Relaxed structures from a DFT study of N at the Σ11 (113)[1-10] symmetric tilt grain boundary in fcc Au

They can include metastable forms and reference structures, such as a clean host or a free molecule. Learned potentials proposed many of the starting structures, and made any amorphous part.

A periodic cell (Au108N), relaxed in r2SCAN:
109
Lattice="12.3734 0 0 0 12.3734 0 0 0 12.3734" pbc="T T T"
Au 10.294 2.071 0.001
Au 12.369 4.148 0
N 1.033 1.035 1.039
Au 6.191 -0.001 2.066
Au 10.296 0.004 2.062
Au 4.138 2.061 2.064
Au 8.246 2.066 2.067
Au 2.062 4.142 2.06
Au 6.191 4.126 2.064
Au 10.249 4.194 2.084
Au 4.125 6.19 2.067
Au 8.236 6.205 2.069
Au 12.372 6.195 2.067
Au 2.066 8.245 2.066
Au 6.203 8.233 2.069
Au 10.311 8.251 2.067
Au 4.19 10.244 2.084
Au 0.003 10.299 2.062
Au 8.245 10.315 2.066
Au 12.206 2.235 2.228
Au 2.228 12.201 2.218
Au 8.248 0.003 4.127
Au 12.372 0.003 4.141
Au 2.06 2.062 4.138
Au 6.193 2.063 4.127
Au 4.114 4.109 4.112
Au 8.228 4.14 4.141
Au 2.065 6.191 4.127
Au 6.183 6.179 4.129
Au 10.297 6.214 4.142
Au 0 8.247 4.128
Au 4.141 8.222 4.143
Au 8.256 8.258 4.132
Au 6.21 10.298 4.141
Au 10.324 10.329 4.117
Au 10.251 2.086 4.192
Au 12.356 4.191 4.194
Au 2.081 10.247 4.188
Au 4.188 12.357 4.186
Au 2.063 0.001 6.188
Au 10.31 0.003 6.195
Au 4.126 2.064 6.188
Au 8.236 2.068 6.203
Au 12.372 2.065 6.194
Au 2.066 4.124 6.19
Au 6.183 4.126 6.182
Au 10.296 4.142 6.215
Au 4.128 6.177 6.181
Au 8.245 6.194 6.195
Au 12.369 6.205 6.206
Au 2.067 8.236 6.202
Au 6.192 8.245 6.193
Au 10.311 8.26 6.184
Au 0 10.316 6.191
Au 4.136 10.3 6.207
Au 8.255 10.313 6.181
Au 6.203 12.371 6.201
Au 4.127 0.002 8.242
Au 8.234 -0.001 8.237
Au 12.37 0 8.248
Au 2.066 2.064 8.243
Au 6.199 2.069 8.234
Au 10.31 2.065 8.249
Au 4.138 4.139 8.225
Au 12.371 4.127 8.246
Au 2.067 6.204 8.234
Au 6.191 6.191 8.245
Au 8.243 8.249 8.242
Au 12.369 8.241 8.237
Au 2.064 10.314 8.245
Au 10.297 10.3 8.228
Au 8.255 4.129 8.258
Au 10.308 6.186 8.258
Au 4.126 8.257 8.252
Au 6.179 10.312 8.253
Au 4.186 2.084 10.246
Au 2.076 4.189 10.246
Au 12.355 10.257 10.25
Au 10.245 12.354 10.249
Au 2.066 -0.001 10.294
Au 6.19 0.003 10.309
Au 0.004 2.068 10.296
Au 8.244 2.064 10.311
Au 6.208 4.141 10.298
Au 10.323 4.117 10.323
Au 4.136 6.209 10.295
Au 8.254 6.185 10.308
Au 12.372 6.196 10.309
Au 2.063 8.248 10.309
Au 10.295 8.232 10.298
Au 6.18 8.255 10.307
Au 4.114 10.325 10.319
Au 8.222 10.3 10.297
Au 2.226 2.224 12.204
Au 12.206 12.226 12.205
Au 4.143 0 12.372
Au 8.245 0.002 12.372
Au 6.189 2.066 12.371
Au 8.245 4.126 12.372
Au 4.186 4.188 12.359
Au 2.062 6.192 12.37
Au 6.202 6.204 12.37
Au 10.31 6.198 12.372
Au 4.125 8.244 12.37
Au 8.234 8.239 12.369
Au 12.37 8.252 12.371
Au 2.066 10.295 12.371
Au 6.19 10.312 12.372
Au 10.249 10.255 12.359

A periodic cell (Au107N), relaxed in r2SCAN:
108
Lattice="12.3734 0 0 0 12.3734 0 0 0 12.3734" pbc="T T T"
Au 6.24 2.008 0.006
N 9.007 11.612 0.755
Au 6.181 0.015 2.039
Au 4.131 2.065 2.049
Au 8.23 2.07 2.039
Au 6.181 4.12 2.05
Au 12.359 6.203 2.047
Au 2.043 8.263 2.049
Au 10.288 8.265 2.038
Au 12.353 10.335 2.038
Au 2.058 0.011 2.051
Au 10.341 0.116 2.095
Au 0.018 2.102 2.056
Au 2.066 4.137 2.054
Au 10.304 4.131 2.057
Au 4.111 6.184 2.056
Au 8.236 6.193 2.051
Au 6.145 8.234 2.055
Au 4.115 10.317 2.056
Au 8.132 10.283 2.099
Au 4.11 0.006 4.123
Au 8.222 0.025 4.135
Au 12.362 0.031 4.112
Au 2.071 2.078 4.124
Au 6.183 2.065 4.117
Au 10.304 2.1 4.145
Au -0.001 4.147 4.121
Au 4.122 4.128 4.123
Au 8.241 4.143 4.126
Au 2.048 6.201 4.115
Au 6.173 6.182 4.122
Au 10.296 6.203 4.112
Au 4.1 8.252 4.124
Au 8.219 8.262 4.115
Au 12.348 8.273 4.101
Au 2.043 10.327 4.112
Au 6.143 10.315 4.148
Au 10.283 10.335 4.102
Au 2.048 0.012 6.171
Au 6.175 0.009 6.196
Au 10.3 0.012 6.18
Au 4.128 2.067 6.19
Au 8.24 2.07 6.194
Au 12.372 2.076 6.191
Au 2.059 4.133 6.185
Au 6.181 4.122 6.19
Au 10.305 4.137 6.191
Au 4.116 6.192 6.184
Au 8.236 6.2 6.175
Au 12.362 6.2 6.171
Au 6.168 8.25 6.194
Au 2.049 8.261 6.173
Au 10.296 8.264 6.167
Au 4.11 10.321 6.192
Au 8.234 10.326 6.182
Au 12.36 10.325 6.167
Au -0.001 0.004 8.231
Au 4.119 0.012 8.245
Au 8.237 4.128 8.245
Au 12.367 4.123 8.246
Au 2.059 6.188 8.239
Au 10.301 6.184 8.233
Au -0.001 8.25 8.223
Au 4.122 8.256 8.248
Au 8.238 8.255 8.232
Au 2.065 10.319 8.235
Au 10.306 10.318 8.235
Au 8.245 0.005 8.26
Au 2.063 2.067 8.251
Au 6.195 2.055 8.273
Au 10.296 2.064 8.256
Au 4.126 4.124 8.251
Au 6.181 6.188 8.255
Au 6.18 10.326 8.256
Au 2.065 0.008 10.3
Au 10.286 0.013 10.305
Au 4.147 2.053 10.317
Au 12.36 2.061 10.307
Au 2.064 4.12 10.305
Au 6.194 4.104 10.317
Au 10.295 4.117 10.305
Au 4.127 6.187 10.306
Au 8.24 6.185 10.301
Au 12.371 6.178 10.292
Au 2.07 8.25 10.294
Au 10.305 8.23 10.264
Au 6.184 8.267 10.311
Au 0.019 10.314 10.267
Au 4.128 10.328 10.306
Au 8.236 10.34 10.303
Au 8.255 2.009 10.364
Au 6.237 12.368 10.361
Au 12.362 8.259 12.339
Au 10.346 10.274 12.255
Au 0.004 0.021 12.353
Au 4.134 0.007 12.367
Au 2.066 2.069 12.362
Au 10.28 2.066 12.36
Au 4.121 4.128 12.363
Au 8.238 4.117 12.365
Au 12.372 4.141 12.364
Au 2.049 6.2 12.361
Au 6.177 6.186 12.363
Au 10.298 6.189 12.359
Au 8.227 8.244 12.354
Au 4.107 8.253 12.366
Au 2.057 10.325 12.36
Au 6.185 10.346 12.358

A periodic cell (Au108N), relaxed in r2SCAN:
109
Lattice="12.3734 0 0 0 12.3734 0 0 0 12.3734" pbc="T T T"
Au 0 0.009 0.007
Au 12.371 4.127 0.002
Au 4.124 12.371 -0.001
N 2.062 2.06 2.06
Au 4.3 2.061 2.059
Au 8.247 2.063 2.062
Au 12.196 2.067 2.066
Au 6.22 4.151 2.058
Au 10.275 4.155 2.062
Au 2.046 4.301 2.051
Au 4.148 6.215 2.061
Au 8.247 6.203 2.061
Au 12.342 6.234 2.062
Au 2.061 8.25 2.062
Au 6.199 8.246 2.063
Au 10.295 8.254 2.06
Au 4.152 10.265 2.062
Au 8.248 10.297 2.063
Au 12.346 10.285 2.062
Au 2.075 12.197 2.074
Au 6.219 12.345 2.062
Au 10.275 12.349 2.066
Au 0.002 0.002 4.128
Au 4.123 -0.001 4.122
Au 4.121 4.118 4.117
Au 8.249 4.133 4.134
Au 12.37 4.13 4.125
Au 6.189 6.183 4.131
Au 10.309 6.191 4.135
Au 4.132 8.239 4.136
Au 8.248 8.248 4.13
Au 12.363 8.254 4.135
Au 6.185 10.308 4.135
Au 10.309 10.312 4.137
Au 8.248 12.367 4.133
Au 6.222 2.063 4.151
Au 10.277 2.065 4.156
Au 2.06 6.216 4.153
Au 2.066 10.271 4.156
Au 2.052 2.069 4.303
Au 4.152 2.067 6.216
Au 8.246 2.062 6.202
Au 12.345 2.066 6.226
Au 6.188 4.13 6.186
Au 10.309 4.133 6.191
Au 2.061 4.153 6.224
Au 4.133 6.182 6.187
Au 8.248 6.189 6.191
Au 12.364 6.189 6.19
Au 2.059 8.246 6.201
Au 6.189 8.245 6.19
Au 10.306 8.251 6.193
Au 4.132 10.307 6.187
Au 8.246 10.309 6.189
Au 12.366 10.311 6.189
Au 2.063 12.347 6.219
Au 6.185 12.367 6.185
Au 10.31 12.369 6.189
Au 2.061 2.063 8.248
Au 6.201 2.063 8.249
Au 10.294 2.064 8.248
Au 4.131 4.132 8.249
Au 8.248 4.133 8.25
Au 2.059 6.204 8.249
Au 6.189 6.187 8.25
Au 10.306 6.192 8.25
Au 4.129 8.247 8.245
Au 8.247 8.25 8.249
Au 2.062 10.296 8.248
Au 6.188 10.308 8.247
Au 10.306 10.313 8.248
Au 4.133 12.366 8.242
Au 8.247 12.367 8.247
Au 12.363 12.368 8.248
Au 12.361 4.134 8.255
Au 12.365 8.253 8.252
Au 4.15 2.061 10.271
Au 8.248 2.064 10.295
Au 12.342 2.059 10.28
Au 6.184 4.131 10.308
Au 10.31 4.133 10.312
Au 2.058 4.153 10.277
Au 4.128 6.189 10.308
Au 8.248 6.191 10.308
Au 12.362 6.193 10.31
Au 6.188 8.249 10.304
Au 2.062 8.254 10.296
Au 10.305 8.255 10.307
Au 4.131 10.311 10.307
Au 8.247 10.311 10.306
Au 12.361 10.318 10.31
Au 2.06 12.347 10.273
Au 6.185 12.367 10.306
Au 10.306 12.37 10.311
Au 2.068 2.059 12.193
Au 6.217 2.061 12.341
Au 10.274 2.063 12.347
Au 2.055 6.229 12.342
Au 2.061 10.284 12.344
Au 4.119 4.125 12.369
Au 8.246 4.133 12.363
Au 6.186 6.188 12.36
Au 10.31 6.192 12.363
Au 4.131 8.246 12.362
Au 8.246 8.252 12.367
Au 12.362 8.261 12.361
Au 6.186 10.309 12.362
Au 10.306 10.317 12.366
Au 8.245 12.368 12.364

A periodic cell (Au110N), relaxed in r2SCAN with the first 15 atoms held:
111
Lattice="7.2911 4.8364 0 -7.2911 4.8364 0 0 0 27.6438" pbc="T T T"
Au -3.645 2.45 0
Au -0.729 2.45 0
Au 2.187 2.449 0
Au -2.187 7.286 0
Au 0.729 7.286 0
Au -6.562 5.073 1.371
Au -3.646 5.074 1.371
Au -0.729 5.074 1.371
Au 2.187 5.074 1.371
Au 5.104 5.074 1.371
Au -6.562 5.073 26.273
Au -3.646 5.074 26.273
Au -0.729 5.074 26.273
Au 2.187 5.074 26.273
Au 5.104 5.074 26.273
Au -2.189 2.867 2.509
Au 0.729 2.866 2.51
Au 3.644 2.866 2.51
Au -0.729 7.703 2.509
Au 2.187 7.702 2.51
Au -0.731 0.678 3.828
Au -5.105 5.512 3.826
Au -2.188 5.514 3.828
Au 0.728 5.512 3.828
Au 3.644 5.512 3.828
Au -3.644 3.303 5.014
Au -0.728 3.302 5.018
Au 2.186 3.303 5.018
Au -2.192 8.139 5.018
Au 0.724 8.139 5.014
Au 0.731 1.109 6.293
Au -3.651 5.946 6.293
Au -0.731 5.945 6.291
Au 2.185 5.943 6.294
Au 5.101 5.945 6.291
Au -5.106 3.733 7.485
Au -2.184 3.739 7.498
Au 0.734 3.742 7.509
Au 3.635 3.742 7.509
Au -0.737 8.576 7.498
Au -0.722 1.548 8.766
Au 2.185 1.545 8.786
Au -2.2 6.385 8.766
Au 0.724 6.372 8.773
Au 3.645 6.372 8.773
Au -3.656 4.155 9.948
Au 0.734 8.992 9.948
Au -0.741 4.176 9.967
Au 2.184 4.155 10.013
Au 5.11 4.176 9.967
Au -2.16 1.999 11.267
Au 0.732 1.956 11.293
Au -3.654 6.792 11.293
Au -0.762 6.835 11.267
Au 2.184 6.757 11.268
Au -5.107 4.471 12.417
Au -2.236 4.59 12.444
Au 0.586 4.635 12.409
Au 3.782 4.635 12.409
Au 6.605 4.59 12.444
Au 2.185 1.998 13.826
Au -0.763 2.325 13.828
N 2.185 4.103 13.828
Au -2.159 7.161 13.828
Au 0.712 7.235 13.828
Au 3.658 7.235 13.828
Au -5.106 4.472 15.238
Au -2.234 4.589 15.211
Au 0.585 4.627 15.244
Au 3.786 4.627 15.244
Au 6.605 4.589 15.211
Au -2.162 1.995 16.387
Au 0.735 1.95 16.359
Au -3.655 6.787 16.359
Au -0.758 6.832 16.387
Au 2.186 6.753 16.384
Au 2.186 4.15 17.636
Au -3.654 4.15 17.704
Au -0.739 4.17 17.685
Au 5.111 4.17 17.685
Au 0.735 8.987 17.704
Au -0.72 1.542 18.885
Au 2.186 1.539 18.865
Au -2.199 6.379 18.884
Au 0.726 6.366 18.879
Au 3.646 6.366 18.879
Au 0.736 3.737 20.138
Au 3.636 3.737 20.138
Au -5.105 3.73 20.166
Au -2.182 3.734 20.152
Au -0.736 8.57 20.151
Au 0.731 1.105 21.355
Au -3.649 5.941 21.355
Au -0.728 5.94 21.358
Au 2.187 5.938 21.355
Au 5.101 5.939 21.358
Au -3.642 3.3 22.633
Au -0.724 3.298 22.628
Au 2.187 3.298 22.63
Au -2.193 8.135 22.628
Au 0.725 8.136 22.633
Au -0.73 0.674 23.818
Au -5.104 5.509 23.819
Au -2.187 5.51 23.818
Au 0.73 5.51 23.819
Au 3.644 5.51 23.82
Au -2.188 2.866 25.137
Au 0.729 2.865 25.136
Au 3.645 2.865 25.136
Au -0.729 7.702 25.136
Au 2.187 7.7 25.137

A periodic cell (Au110N), relaxed in r2SCAN with the first 15 atoms held:
111
Lattice="7.2911 4.8364 0 -7.2911 4.8364 0 0 0 27.6438" pbc="T T T"
Au -3.645 2.45 0
Au -0.729 2.45 0
Au 2.187 2.449 0
Au -2.187 7.286 0
Au 0.729 7.286 0
Au -6.562 5.073 1.371
Au -3.646 5.074 1.371
Au -0.729 5.074 1.371
Au 2.187 5.074 1.371
Au 5.104 5.074 1.371
Au -6.562 5.073 26.273
Au -3.646 5.074 26.273
Au -0.729 5.074 26.273
Au 2.187 5.074 26.273
Au 5.104 5.074 26.273
Au -2.188 2.863 2.502
Au 0.73 2.864 2.505
Au 3.645 2.863 2.507
Au -0.73 7.701 2.506
Au 2.188 7.699 2.502
Au -0.733 0.667 3.821
Au -5.107 5.502 3.82
Au -2.184 5.502 3.82
Au 0.733 5.504 3.821
Au 3.646 5.501 3.824
Au -3.645 3.284 5.007
Au -0.73 3.288 5.002
Au 2.189 3.288 5.012
Au -2.188 8.124 5.012
Au 0.73 8.125 5.003
Au 0.715 1.095 6.271
Au -3.645 5.923 6.262
Au -0.715 5.932 6.271
Au 2.193 5.922 6.286
Au 5.099 5.921 6.286
Au -5.111 3.713 7.479
Au -2.179 3.713 7.479
Au 0.731 3.729 7.495
Au 3.646 3.715 7.505
Au -0.73 8.566 7.495
Au 2.157 1.513 8.707
Au -2.156 6.35 8.707
Au -0.741 1.535 8.767
Au 3.646 6.348 8.768
Au 0.742 6.372 8.767
Au -3.645 4.122 9.929
Au -0.713 4.175 9.969
Au 2.191 4.161 9.987
Au 5.101 4.161 9.987
Au 0.714 9.011 9.969
Au -3.645 6.697 11.061
Au -2.173 2.014 11.265
Au 0.708 1.982 11.278
Au -0.706 6.818 11.278
Au 2.175 6.85 11.265
Au -5.122 4.615 12.45
Au -2.168 4.615 12.45
Au 0.71 4.615 12.462
Au 6.583 4.615 12.462
Au 3.646 4.812 12.478
N 3.646 2.766 12.944
Au -3.645 2.481 13.836
Au -0.852 2.376 13.861
Au 0.853 7.213 13.861
Au 1.889 2.323 13.969
Au -1.888 7.159 13.969
Au -5.101 4.603 15.238
Au -2.19 4.603 15.238
Au 0.733 4.633 15.227
Au 6.558 4.633 15.227
Au 3.645 4.673 15.275
Au -2.2 1.999 16.42
Au 0.681 1.975 16.442
Au -3.645 6.834 16.371
Au -0.681 6.812 16.442
Au 2.2 6.836 16.42
Au -3.645 4.192 17.704
Au -0.732 4.183 17.71
Au 2.182 4.165 17.689
Au 5.109 4.165 17.689
Au 0.732 9.019 17.71
Au -0.738 1.548 18.913
Au 2.191 1.553 18.893
Au -2.191 6.389 18.893
Au 0.738 6.384 18.914
Au 3.646 6.383 18.902
Au -5.101 3.744 20.171
Au -2.191 3.744 20.171
Au 0.736 3.741 20.166
Au 3.646 3.746 20.162
Au -0.736 8.577 20.166
Au 0.732 1.11 21.37
Au -3.646 5.95 21.364
Au -0.732 5.946 21.37
Au 2.188 5.946 21.372
Au 5.103 5.946 21.372
Au -3.646 3.305 22.649
Au -0.726 3.302 22.64
Au 2.19 3.301 22.647
Au -2.19 8.138 22.647
Au 0.726 8.139 22.64
Au -0.731 0.676 23.825
Au -5.103 5.512 23.825
Au -2.188 5.512 23.825
Au 0.731 5.512 23.825
Au 3.646 5.512 23.829
Au -2.186 2.868 25.14
Au 0.729 2.866 25.141
Au 3.645 2.867 25.145
Au -0.729 7.703 25.14
Au 2.186 7.704 25.14

A periodic cell (Au110N), relaxed in r2SCAN with the first 15 atoms held:
111
Lattice="7.2911 4.8364 0 -7.2911 4.8364 0 0 0 27.6438" pbc="T T T"
Au -3.645 2.45 0
Au -0.729 2.45 0
Au 2.187 2.449 0
Au -2.187 7.286 0
Au 0.729 7.286 0
Au -6.562 5.073 1.371
Au -3.646 5.074 1.371
Au -0.729 5.074 1.371
Au 2.187 5.074 1.371
Au 5.104 5.074 1.371
Au -6.562 5.073 26.273
Au -3.646 5.074 26.273
Au -0.729 5.074 26.273
Au 2.187 5.074 26.273
Au 5.104 5.074 26.273
Au -2.186 2.866 2.503
Au 0.729 2.864 2.505
Au 3.645 2.864 2.504
Au -0.73 7.702 2.503
Au 2.188 7.699 2.5
Au -0.73 0.671 3.82
Au -5.103 5.51 3.82
Au -2.186 5.507 3.82
Au 0.731 5.507 3.821
Au 3.645 5.508 3.821
Au -3.652 3.296 5.001
Au -0.729 3.294 5.005
Au 2.188 3.295 5.007
Au -2.187 8.131 5.005
Au 0.737 8.132 5.001
Au 0.731 1.101 6.274
Au -3.646 5.938 6.274
Au -0.72 5.934 6.271
Au 2.188 5.929 6.279
Au 5.096 5.934 6.271
Au -5.103 3.724 7.497
Au -2.199 3.734 7.472
Au 0.73 3.723 7.494
Au 3.647 3.723 7.494
Au -0.716 8.57 7.472
Au -0.761 1.539 8.721
Au -2.154 6.375 8.721
Au 2.188 1.513 8.754
Au 0.746 6.347 8.758
Au 3.631 6.347 8.758
Au -0.757 4.175 9.949
Au 5.134 4.175 9.949
Au -3.647 4.126 9.959
Au 2.188 4.085 9.979
Au 0.733 8.962 9.959
Au 0.526 1.978 11.186
Au -3.44 6.815 11.186
Au -2.267 1.928 11.298
Au 2.189 6.606 11.28
Au -0.647 6.764 11.298
N -5.103 6.279 12.333
Au -2.177 4.542 12.441
Au 6.554 4.542 12.441
Au -5.103 4.217 12.47
Au 0.691 4.528 12.509
Au 3.686 4.528 12.509
Au -0.781 2.363 13.866
Au 0.724 7.106 13.894
Au 3.653 7.106 13.894
Au -2.133 7.2 13.866
Au 2.189 2.566 14.082
Au -5.103 4.584 15.229
Au -2.226 4.596 15.195
Au 6.603 4.596 15.195
Au 0.68 4.595 15.298
Au 3.697 4.596 15.298
Au 0.71 1.946 16.444
Au -2.172 1.97 16.395
Au -3.624 6.783 16.444
Au -0.742 6.806 16.395
Au 2.188 6.799 16.398
Au -3.646 4.152 17.691
Au -0.751 4.159 17.717
Au 2.188 4.151 17.718
Au 5.128 4.159 17.717
Au 0.731 8.989 17.691
Au -0.734 1.532 18.911
Au 2.188 1.525 18.912
Au -2.181 6.369 18.911
Au 0.728 6.367 18.884
Au 3.648 6.367 18.884
Au -5.103 3.725 20.162
Au -2.197 3.727 20.172
Au 0.728 3.728 20.172
Au 3.648 3.728 20.172
Au -0.718 8.564 20.172
Au 0.73 1.099 21.373
Au -3.646 5.936 21.373
Au -0.725 5.935 21.369
Au 2.188 5.937 21.358
Au 5.101 5.935 21.369
Au -3.648 3.293 22.646
Au -0.729 3.294 22.644
Au -2.187 8.13 22.644
Au 0.732 8.129 22.646
Au 2.188 3.296 22.652
Au -0.729 0.673 23.826
Au -5.104 5.507 23.826
Au -2.187 5.509 23.826
Au 0.73 5.507 23.824
Au 3.645 5.507 23.824
Au -2.189 2.865 25.139
Au 0.729 2.865 25.144
Au 3.645 2.865 25.144
Au -0.728 7.701 25.139
Au 2.187 7.702 25.143

A periodic cell (Au110N), relaxed in r2SCAN with the first 15 atoms held:
111
Lattice="7.2911 4.8364 0 -7.2911 4.8364 0 0 0 27.6438" pbc="T T T"
Au -3.645 2.45 0
Au -0.729 2.45 0
Au 2.187 2.449 0
Au -2.187 7.286 0
Au 0.729 7.286 0
Au -6.562 5.073 1.371
Au -3.646 5.074 1.371
Au -0.729 5.074 1.371
Au 2.187 5.074 1.371
Au 5.104 5.074 1.371
Au -6.562 5.073 26.273
Au -3.646 5.074 26.273
Au -0.729 5.074 26.273
Au 2.187 5.074 26.273
Au 5.104 5.074 26.273
Au -2.189 2.869 2.506
Au 0.729 2.868 2.504
Au 3.647 2.869 2.506
Au -0.73 7.704 2.505
Au 2.188 7.704 2.504
Au -0.727 0.682 3.826
Au -5.106 5.518 3.826
Au -2.19 5.52 3.821
Au 0.729 5.516 3.824
Au 3.648 5.519 3.821
Au -3.641 3.316 5.004
Au -0.727 3.309 5.003
Au 2.185 3.309 5.003
Au 0.729 8.147 4.997
Au -2.192 8.152 5.004
Au 0.729 1.127 6.296
Au -3.651 5.969 6.289
Au -0.737 5.96 6.272
Au 2.196 5.96 6.273
Au 5.11 5.969 6.289
Au -5.091 3.764 7.469
Au -2.18 3.77 7.484
Au 0.729 3.758 7.485
Au 3.638 3.769 7.484
Au -0.741 8.601 7.47
Au 0.729 6.397 8.722
Au -0.72 1.587 8.794
Au 2.178 1.587 8.794
Au -2.205 6.43 8.762
Au 3.663 6.43 8.762
Au 0.73 8.972 9.869
Au -3.613 4.219 9.963
Au -0.732 4.246 9.95
Au 2.191 4.246 9.95
Au 5.072 4.219 9.963
Au -2.211 2.026 11.307
Au 0.729 2.244 11.345
Au -3.621 6.863 11.306
Au -0.743 6.875 11.269
Au 2.202 6.875 11.269
N -6.561 5.04 11.778
Au -2.014 4.598 12.496
Au 3.474 4.598 12.496
Au 0.73 4.759 12.479
Au -4.708 4.557 12.585
Au 6.168 4.556 12.585
Au -0.736 2.369 13.904
Au 2.193 2.369 13.904
Au -2.21 7.112 13.888
Au 3.667 7.111 13.888
Au 0.729 7.209 13.885
Au -2.247 4.53 15.239
Au 0.728 4.531 15.218
Au 3.704 4.53 15.239
Au -5.146 4.538 15.281
Au 6.602 4.538 15.282
Au -2.182 1.911 16.403
Au 0.729 1.933 16.402
Au -3.652 6.747 16.403
Au -0.731 6.73 16.374
Au 2.188 6.73 16.374
Au -3.643 4.106 17.713
Au -0.731 4.123 17.686
Au 2.189 4.123 17.686
Au 5.101 4.106 17.713
Au 0.729 8.944 17.717
Au -0.73 1.501 18.894
Au 2.188 1.501 18.894
Au -2.186 6.328 18.887
Au 0.729 6.328 18.881
Au 3.643 6.328 18.887
Au -5.105 3.697 20.164
Au -2.182 3.698 20.166
Au 0.729 3.699 20.153
Au 3.64 3.698 20.167
Au -0.729 8.534 20.164
Au 0.729 1.076 21.367
Au -3.645 5.911 21.364
Au -0.727 5.913 21.36
Au 2.185 5.913 21.36
Au 5.102 5.911 21.364
Au -3.647 3.277 22.64
Au -0.727 3.277 22.644
Au 2.184 3.277 22.644
Au -2.187 8.113 22.64
Au 0.729 8.114 22.645
Au -0.731 0.661 23.822
Au -5.102 5.497 23.822
Au -2.185 5.497 23.822
Au 0.729 5.496 23.821
Au 3.643 5.497 23.822
Au -2.188 2.862 25.14
Au 0.729 2.86 25.142
Au 3.646 2.862 25.141
Au -0.729 7.698 25.141
Au 2.187 7.698 25.141

A periodic cell (Au110N), relaxed in r2SCAN with the first 15 atoms held:
111
Lattice="7.2911 4.8364 0 -7.2911 4.8364 0 0 0 27.6438" pbc="T T T"
Au -3.645 2.45 0
Au -0.729 2.45 0
Au 2.187 2.449 0
Au -2.187 7.286 0
Au 0.729 7.286 0
Au -6.562 5.073 1.371
Au -3.646 5.074 1.371
Au -0.729 5.074 1.371
Au 2.187 5.074 1.371
Au 5.104 5.074 1.371
Au -6.562 5.073 26.273
Au -3.646 5.074 26.273
Au -0.729 5.074 26.273
Au 2.187 5.074 26.273
Au 5.104 5.074 26.273
Au -2.189 2.869 2.5
Au 0.73 2.869 2.507
Au 3.644 2.869 2.507
Au -0.728 7.705 2.501
Au 2.187 7.702 2.508
Au -0.744 0.688 3.811
Au -5.104 5.518 3.807
Au -2.173 5.524 3.811
Au 0.735 5.514 3.825
Au 3.639 5.514 3.824
Au -3.635 3.308 4.995
Au -0.729 3.323 5.009
Au 2.187 3.307 5.018
Au 0.718 8.144 4.995
Au -2.188 8.159 5.009
Au 0.695 1.115 6.234
Au -3.612 5.952 6.234
Au -0.721 5.978 6.288
Au 2.187 5.956 6.288
Au 5.095 5.978 6.287
Au -5.104 3.743 7.449
Au -2.162 3.794 7.508
Au 0.729 3.776 7.504
Au 3.645 3.776 7.504
Au -0.755 8.63 7.508
Au 2.187 1.462 8.576
Au -0.739 1.588 8.796
Au -2.178 6.424 8.796
Au 0.702 6.494 8.755
Au 3.672 6.494 8.755
Au 2.187 4.48 9.947
Au -3.63 4.229 10.013
Au -0.733 4.21 10.009
Au 5.106 4.21 10.009
Au 0.713 9.065 10.013
N 2.187 2.45 10.408
Au -2.271 1.976 11.331
Au -0.647 6.812 11.331
Au 2.187 6.931 11.345
Au 0.504 1.923 11.511
Au -3.421 6.76 11.511
Au -2.108 4.528 12.536
Au 6.482 4.528 12.536
Au -5.104 4.631 12.531
Au 0.754 4.621 12.502
Au 3.62 4.621 12.502
Au 2.187 2.385 13.913
Au 0.755 7.215 13.895
Au 3.619 7.215 13.895
Au -0.791 2.325 13.952
Au -2.127 7.162 13.952
Au 0.722 4.565 15.236
Au 3.652 4.565 15.236
Au -5.104 4.586 15.267
Au -2.201 4.564 15.276
Au 6.575 4.564 15.276
Au -2.207 1.935 16.421
Au 0.726 1.946 16.407
Au -3.643 6.782 16.407
Au -0.71 6.772 16.421
Au 2.187 6.779 16.398
Au -3.649 4.141 17.726
Au -0.722 4.137 17.708
Au 2.187 4.145 17.7
Au 5.096 4.137 17.708
Au 0.733 8.978 17.726
Au -0.73 1.519 18.898
Au 2.187 1.526 18.897
Au -2.187 6.355 18.898
Au 0.734 6.354 18.9
Au 3.64 6.354 18.9
Au -5.104 3.72 20.181
Au -2.183 3.717 20.171
Au 0.731 3.718 20.172
Au 3.643 3.718 20.172
Au -0.734 8.553 20.171
Au 0.729 1.092 21.369
Au -3.646 5.928 21.369
Au -0.728 5.928 21.371
Au 2.187 5.928 21.374
Au 5.102 5.928 21.371
Au -3.643 3.289 22.648
Au -0.729 3.289 22.648
Au 2.187 3.29 22.648
Au -2.188 8.126 22.648
Au 0.726 8.126 22.648
Au -0.727 0.668 23.826
Au -5.104 5.505 23.826
Au -2.19 5.505 23.826
Au 0.729 5.504 23.827
Au 3.645 5.504 23.827
Au -2.187 2.864 25.144
Au 0.73 2.864 25.143
Au 3.644 2.864 25.143
Au -0.73 7.7 25.144
Au 2.187 7.7 25.142
